Computed values

r2SCAN+rVV10 run on a free-standing (001) film of 6 cation layers cut from polar orthorhombic (Pca21) HfO2, polar axis c, 1×2 cell, with 2 × (OH⁻ added on the positive face and H⁺ added on the negative face) per 52 Å² cell (remark: not checked against measurements) finished: mean bond length of OH bound to 2 cations (at the polarization's positive face) = 2.19 Å, mean Bader charge of OH bound to 2 cations (at the polarization's positive face) = -0.68 e
r2SCAN+rVV10 run on a free-standing (001) film of 6 cation layers cut from tetragonal (P42/nmc) Hf0.5Zr0.5O2, indexed on a 3.6 × 3.6 × 5.2 Å cell, Hf and Zr in alternate planes, with 1 HF taken up on each face per 26 Å² cell (remark: not checked against measurements; the film left that phase as it relaxed, and what it became depends on the search) finished: mean bond length of OH bound to 2 cations (at the surface) = 2.16 Å, mean Bader charge of OH bound to 2 cations (at the surface) = -0.68 e